Computed values

Formula	Symmetry	Functional	Result
URu₂Al₁₀	Cmcm	DFT (r2SCAN)	bulk modulus 123 GPa
C$_8$H$_{18}$BBr$_2$NO$_2$	P-1	r2SCAN+rVV10	elastic constant (C44) 4.3 GPa; elastic constant (C55) 3.5 GPa; elastic constant (C66) 7.9 GPa; elastic constant (C14) 0.8 GPa; elastic constant (C15) -0.1 GPa; elastic constant (C16) 0.9 GPa
Ba2Rh3	Fdd2	DFT (r2SCAN)	volume 24.5 Å³/atom
Pb$_2$Mn$_3$(HPO$_4$)$_2$(PO$_4$)$_2$	P2$_1$/c	r2SCAN+U	elastic constant (C44) 38.4 GPa; elastic constant (C55) 42.4 GPa; elastic constant (C66) 25.5 GPa; elastic constant (C15) -5.6 GPa; elastic constant (C25) -17.4 GPa; elastic constant (C35) 10.1 GPa
ScCu5	P6/mmm	DFT (r2SCAN)	resistivity times mean free path along worst axis 13.4 ×10⁻¹⁶ Ω m²
La$_2$Cu$_3$AlGe$_4$	P-4m2	DFT (r2SCAN)	mean Bader basin volume (La) 21.7 Å³; mean Bader basin volume (Cu) 15.0 Å³; mean Bader basin volume (Al) 9.3 Å³; mean Bader basin volume (Ge) 22.1 Å³
YIr$_2$Al$_{10}$	Cmcm	DFT (r2SCAN)	mean interband ε2 from 800 to 2500 nm 41
NaTlCdTe$_2$	C2/m	r2SCAN+rVV10	nearest neighbours (Cd–Te) 2.87 Å; nearest neighbours (Na–Te) 3.05 Å; nearest neighbours (Tl–Te) 3.33 Å
RbInBr$_3$	P-3	r2SCAN+rVV10	volume 35.5 Å³/atom
La$_8$CoNiIr$_2$	Cmmm	DFT (r2SCAN)	permittivity at 633 nm (ε1) -6.4; permittivity at 633 nm (ε2) 17
SrPd$_5$In$_7$	Imm2	DFT (r2SCAN)	electrons per atom (filled shells, Pd 4d) 9.4; band centre from the Fermi level (filled shells, Pd 4d) -2.98 eV; electrons per atom (filled shells, In 5s) 1.1; band centre from the Fermi level (filled shells, In 5s) -5.65 eV; electrons per atom (filled shells, In 5p) 2.1; band centre from the Fermi level (filled shells, In 5p) -3.22 eV
Ba8SrMg2	C2/m	DFT (r2SCAN)	states at the Fermi level 1.03 per eV per atom